{"formula": "Ac3BN4", "sg": "R-3c", "xc": "r²SCANh", "net spin moment [μ_B/atom]": 0.0}
{"formula": "FeSn(BO3)2", "sg": "R-3", "xc": "r²SCAN+U", "mass per unit volume [g/cm3]": 4.92, "energy above the convex hull of competing phases [meV per atom]": -24}
{"formula": "LaZrPN4", "sg": "P21/m", "xc": "DFT-HSE06", "theoretical min. direct gap [eV]": 2.45}
{"formula": "Ca2MnFeO5", "sg": "Pnma", "case": "transition: Néel", "xc": "r²SCAN+U fit to orders, Monte Carlo", "T_N (fit to magnetic configurations) [K]": 306, "measured": "Néel temperature = 407 K (brownmillerite)"}
{"formula": "Ca2ThI6", "sg": "P21/m", "xc": "r²SCAN+rVV10", "formation energy [eV atom⁻¹]": -1.6}
{"formula": "perovskite CuSeO3", "sg": "Pnma", "xc": "DFT-r2SCAN", "formation energy [eV atom⁻¹]": -0.8, "measured": "CuSeO3 (phase not stated): formation enthalpy = -386.9 kJ/mol (single crystal, 298.15 K, solution calorimetry)"}
{"formula": "Ca2GdF7", "sg": "Immm", "xc": "DFT-r2SCAN", "remark": "the magnetic order is undecided", "maximum local magnetic moment [Bohr magnetons]": 6.87, "saturation magnetisation μ_0M_s [T]": 0.64, "energy of the lowest non-ferromagnetic order relative to the ferromagnetic state [meV per magnetic atom]": 0.0}
{"formula": "ZnTh2HfP2N8", "sg": "P1", "xc": "DFT-PBEsol", "volume per atom [Å^3/atom]": 13}